DFT results

tetragonal Ba2IrO4 (I4/mmm) by r2SCAN (remark: doubtful: the cells may be in different spin or electronic states, so their differences needn't come from the stated change) → average DOS within approximately ±0.2 eV of the Fermi level 0.504 states/eV per atom, arithmetic mean of the Voigt and Reuss shear moduli 55.19 GPa, E_VRH 144.7 GPa, elastic modulus C11 226.6 GPa, elastic modulus C12 122.8 GPa
tetragonal Mo2CrNiN (P4/mmm) by HSE06 → average DOS within approximately ±0.2 eV of the Fermi level 0.561 states/eV per atom
B2 PdAl (Pm-3m), on the lattice of PdGa by PBEsol → average DOS within approximately ±0.2 eV of the Fermi level 0.322 states/eV per atom, ⟨vF⟩ 9.712 10⁵ m/s, arithmetic mean of the Voigt and Reuss shear moduli 51.55 GPa, E_VRH 139.3 GPa, elastic modulus C11 190.3 GPa, elastic modulus C12 139.3 GPa
1T-PdSe2, ε_[0001] = +2.4%, uniaxial by LDA → average DOS within approximately ±0.2 eV of the Fermi level 0.407 states/eV per atom, ⟨vF⟩ 5.776 10⁵ m/s, elastic strain energy 2.082 meV/atom, tension-positive uniaxial stress 1.481 GPa
tetragonal CrV2ZnN (P4/mmm), with the lattice vectors of CrFe2ZnN by r2SCAN (remark: doubtful) → average DOS within approximately ±0.2 eV of the Fermi level 0.846 states/eV per atom, arithmetic mean of the Voigt and Reuss shear moduli 92.03 GPa, E_VRH 241.8 GPa, elastic modulus C11 386.8 GPa, elastic modulus C12 139.6 GPa, elastic modulus C13 145.2 GPa
hexagonal WNbS4 (P-6m2) by TASK → average DOS within approximately ±0.2 eV of the Fermi level 0.427 states/eV per atom
tetragonal Fe2AuPdNi4 (P4/mmm) by HSE03 → average DOS within approximately ±0.2 eV of the Fermi level 0.295 states/eV per atom, degree of spin polarisation around EF -43.13 %, max. atomic spin moment ms 3.558 μ_B
tetragonal Ni5GaSe2 (I4/mmm), under biaxial strain of -3% in the (001) plane, other dimensions fixed by TASK → average DOS within approximately ±0.2 eV of the Fermi level 0.465 states/eV per atom
hexagonal Y2Ag (P-62m), at 2 GPa by LAK → average DOS within approximately ±0.2 eV of the Fermi level 0.612 states/eV per atom
trigonal Ru3RhPt2 (P3m1) by PBEsol → average DOS within approximately ±0.2 eV of the Fermi level 1.094 states/eV per atom
tetragonal FeCu2Al4 (I4/mmm) by r2SCAN → average DOS within approximately ±0.2 eV of the Fermi level 0.460 states/eV per atom, relative energy E_rel (reference: R3m structure) 5.13 meV/atom
hexagonal YRu2Cd3 (P6/mmm) by r2SCAN → average DOS within approximately ±0.2 eV of the Fermi level 0.968 states/eV per atom
rhombohedral Mo4S3 (R-3m) by r²SCAN+rVV10 → average DOS within approximately ±0.2 eV of the Fermi level 0.579 states/eV per atom
cubic FeCo3 (Pm-3m), with the lattice vectors of TiCo3 by HSE06 → average DOS within approximately ±0.2 eV of the Fermi level 0.397 states/eV per atom, degree of spin polarisation around EF -41.03 %, max. atomic spin moment ms 3.193 μ_B
rhombohedral Mo2Sb3 (R-3c) by LDA → average DOS within approximately ±0.2 eV of the Fermi level 0.979 states/eV per atom
antiperovskite Fe3CuN by TASK → average DOS within approximately ±0.2 eV of the Fermi level 0.624 states/eV per atom, degree of spin polarisation around EF -87.48 %, max. atomic spin moment ms 2.814 μ_B
tetragonal LaMo2SiGeC (P4mm) by PBEsol → average DOS within approximately ±0.2 eV of the Fermi level 0.478 states/eV per atom, arithmetic mean of the Voigt and Reuss shear moduli 106.1 GPa, E_VRH 264.5 GPa, elastic modulus C11 389.6 GPa, elastic modulus C12 84.32 GPa, elastic modulus C13 87.96 GPa
tetragonal MnRu2PtNi4 (P4/mmm) by LDA → average DOS within approximately ±0.2 eV of the Fermi level 1.496 states/eV per atom, degree of spin polarisation around EF 12.17 %, max. atomic spin moment ms 2.092 μ_B
tetragonal BaAg2TlSe4 (I-42m) by HSE06 → average DOS within approximately ±0.2 eV of the Fermi level 0.209 states/eV per atom
HfNb2CrC4 (C2/m) by PBEsol → average DOS within approximately ±0.2 eV of the Fermi level 0.378 states/eV per atom, degree of spin polarisation around EF 11.72 %, max. atomic spin moment ms 1.706 μ_B
cubic Fe5Al3 (Im-3m), +1% biaxial strain parallel to (001) by r2SCAN → average DOS within approximately ±0.2 eV of the Fermi level 0.725 states/eV per atom, degree of spin polarisation around EF -44.99 %, max. atomic spin moment ms 2.715 μ_B
hexagonal BaRh3Sn2 (P6/mmm), under biaxial strain of -3% in the (11-20) plane, other dimensions fixed by LDA → average DOS within approximately ±0.2 eV of the Fermi level 0.314 states/eV per atom
tetragonal TaV6 (I4/mmm), with the lattice vectors of TaNb6 by PBEsol → average DOS within approximately ±0.2 eV of the Fermi level 2.215 states/eV per atom, arithmetic mean of the Voigt and Reuss shear moduli 15.90 GPa, E_VRH 43.84 GPa, elastic modulus C11 101.9 GPa, elastic modulus C12 37.54 GPa, elastic modulus C13 40.58 GPa
rhombohedral Nb5CN4 (R-3m), at 1.5 GPa by r2SCAN (remark: doubtful) → average DOS within approximately ±0.2 eV of the Fermi level 0.440 states/eV per atom